Formula  Symmetry  Case  Functional  Remark  Result
ordered NiGe<sub>0.5</sub>Si<sub>0.5</sub>  Pmm2  -  GGA-PBEsol  -  mean density of states in a window of roughly ±0.2 eV centred on E<sub>F</sub> 0.321 states/eV per atom; mean Fermi velocity ⟨v<sub>F</sub>⟩ 5.725 10⁵ m/s
γ-TiCu  P4/nmm  (001) slab, 11.8 Å thick  GGA-PBEsol  -  mean density of states in a window of roughly ±0.2 eV centred on E<sub>F</sub> 1.096 states/eV per atom
Ta<sub>2</sub>TiC<sub>3</sub>  Immm  (001) slab, 14.1 Å thick  GGA-PBEsol  -  mean density of states in a window of roughly ±0.2 eV centred on E<sub>F</sub> 0.320 states/eV per atom
NiPt  R-3m  (10-10) slab, 3.9 Å thick  GGA-PBEsol  -  mean density of states in a window of roughly ±0.2 eV centred on E<sub>F</sub> 1.821 states/eV per atom; degree of spin polarisation around E<sub>F</sub> -47.13 %; largest atomic spin magnetic moment 0.862 Bohr magnetons
B2 CoAl  -  -  GGA-PBE  -  mean density of states in a window of roughly ±0.2 eV centred on E<sub>F</sub> 0.409 states/eV per atom; mean Fermi velocity ⟨v<sub>F</sub>⟩ 2.914 10⁵ m/s
NbC  -  (001)-cut slab, thickness ~9 Å, Zr replacing the outermost Nb atoms  PW91  -  mean density of states in a window of roughly ±0.2 eV centred on E<sub>F</sub> 0.278 states/eV per atom
AuCu<sub>2</sub>Sn<sub>3</sub>  C2/m  (110) slab, 8.2 Å thick  GGA-PBEsol  -  mean density of states in a window of roughly ±0.2 eV centred on E<sub>F</sub> 0.464 states/eV per atom
face-centered cubic Ru  -  -  GGA-PBE  -  mean density of states in a window of roughly ±0.2 eV centred on E<sub>F</sub> 1.040 states/eV per atom; mean Fermi velocity ⟨v<sub>F</sub>⟩ 7.076 10⁵ m/s
InAl3  P63/mmc  (0001) surface, 5.1 Å film  GGA-PBE  doubtful  mean density of states in a window of roughly ±0.2 eV centred on E<sub>F</sub> 0.506 states/eV per atom
Zr<sub>2</sub>TiSSe<sub>5</sub>  Cm  atomically thin sheet, 1L  LDA  -  mean density of states in a window of roughly ±0.2 eV centred on E<sub>F</sub> 0.138 states/eV per atom
Nb2WMo2  Fmm2  (010) surface, 9.1 Å film  GGA-PBE  -  mean density of states in a window of roughly ±0.2 eV centred on E<sub>F</sub> 0.898 states/eV per atom
B2 CoGa  -  (110) slab, 6.1 Å thick  GGA-PBEsol  -  mean density of states in a window of roughly ±0.2 eV centred on E<sub>F</sub> 1.016 states/eV per atom